Computed values

Formula; Space group; Case; Functional; HSE06+G0W0 band gap [eV]; Spin-conserving Eg^dir (G0W0/HSE06) [eV]; Spin splitting of the conduction band edge (HSE06+G0W0) [eV]; VBM spin splitting (G0W0, HSE06 starting point) [eV]
WBO4; I41/amd; start: HSE06; G0W0@HSE06; 2.21; 2.97; 0.00; 0.00